{"formula": "CoAs2O6", "sg": "P-31m", "xc": "HSE06", "magnetic moment per atom [μ_B/atom]": 0.00}
{"formula": "CoCu3Si8P12", "sg": "P1", "xc": "r2SCAN", "magnetic moment per atom [μ_B/atom]": 0.00}
{"formula": "antiperovskite Co3SnC", "sg": "Pm-3m", "xc": "r2SCAN", "magnetic moment per atom [μ_B/atom]": 0.58}
{"formula": "PbEr2I2", "sg": "R-3m", "xc": "HSE06+D3", "remark": "4f moments left out", "magnetic moment per atom [μ_B/atom]": 0.00}
{"formula": "RbBa4Sb3O", "sg": "I4/mcm", "xc": "r²SCAN+rVV10", "magnetic moment per atom [μ_B/atom]": 0.00}
{"formula": "HoGa", "sg": "Cmcm", "xc": "r2SCAN", "remark": "4f moments left out", "magnetic moment per atom [μ_B/atom]": 0.12}
{"formula": "Hf3FeCo8", "sg": "R3m", "xc": "r2SCAN", "magnetic moment per atom [μ_B/atom]": 1.07}
{"formula": "LiNbO3-type LiUO3", "xc": "r²SCAN+U", "magnetic moment per atom [μ_B/atom]": 0.00}
{"formula": "PtPb2", "sg": "I4/mcm", "xc": "PBEsol", "magnetic moment per atom [μ_B/atom]": 0.00}
{"formula": "ZrRh", "sg": "Cmcm", "xc": "r2SCAN", "magnetic moment per atom [μ_B/atom]": 0.00}
{"formula": "Ta3AlB8", "sg": "P6/mmm", "xc": "r2SCAN", "magnetic moment per atom [μ_B/atom]": 0.00}
{"formula": "Mn4FeGa", "sg": "C2/m", "xc": "r2SCAN", "magnetic moment per atom [μ_B/atom]": 0.00}
{"formula": "Sr3TeO4I2", "sg": "Amm2", "xc": "r2SCAN", "magnetic moment per atom [μ_B/atom]": 0.00}
{"formula": "BiSc24In7S48", "sg": "R3", "xc": "r²SCANh", "magnetic moment per atom [μ_B/atom]": 0.00}
{"formula": "LiCu3TiTe4", "sg": "P-43m", "xc": "r2SCAN", "magnetic moment per atom [μ_B/atom]": 0.00}
{"formula": "YbAgAl2", "sg": "R-3m", "xc": "r2SCAN", "magnetic moment per atom [μ_B/atom]": 0.00}
{"formula": "NbS", "sg": "Fm-3m", "xc": "r2SCAN", "magnetic moment per atom [μ_B/atom]": 0.00}
{"formula": "SrZn(CO3)2", "sg": "R-3", "xc": "r2SCAN", "magnetic moment per atom [μ_B/atom]": 0.00}
{"formula": "Zr3Co2Ge3", "sg": "Cmcm", "xc": "r2SCAN", "remark": "the magnetic order is undecided", "magnetic moment per atom [μ_B/atom]": 0.00}
{"formula": "Cd3Se2S", "sg": "Cc", "xc": "r2SCAN", "magnetic moment per atom [μ_B/atom]": 0.00}
{"formula": "Ca4ZnFe3Si8O24", "sg": "P2", "xc": "r²SCAN+U", "remark": "the magnetic order is undecided", "magnetic moment per atom [μ_B/atom]": 0.10}
{"formula": "CoCd3In8Sn4As16", "sg": "I-4m2", "xc": "r²SCAN+rVV10", "magnetic moment per atom [μ_B/atom]": 0.00}
{"formula": "Ag18ScIn8Al9O36", "sg": "P-3m1", "xc": "r²SCANh", "magnetic moment per atom [μ_B/atom]": 0.00}
{"formula": "MnZrO3", "sg": "R3c", "xc": "HSE06", "magnetic moment per atom [μ_B/atom]": 0.00}